Simulation summary

With one-shot HSE06 on r²SCAN+rVV10 orbitals and geometries, we obtain for an unsupported 6-cation-layer HfO$_{2}$ (101) slab cleaved from the tetragonal P42/nmc phase (Sc in the cation layer nearest the surface, 2 Sc-for-Hf substitution and 1 missing O per 45 Å² cell, nothing adsorbed, axes of the 3.6 × 3.6 × 5.2 Å cell) (remark: not checked against measurements; includes the doped film's leaving its phase) a solution energy (taking up bixbyite Sc2O3 and giving off monoclinic HfO2) of -0.748 eV per Sc.